{"formula": "B1 Ir2 Zn2", "sg": "P4/mbm", "xc": "PET-OMat-S (machine-learned potential)", "bulk modulus K [GPa]": 188}